First-principles data

compound & space group & case & theory & remark & hole mass (harmonic mean over directions) [m_e] \\
\hline
CBr3F3Ge & #12 & at 2 GPa & r2SCAN+rVV10 & doubtful & 1.584 \\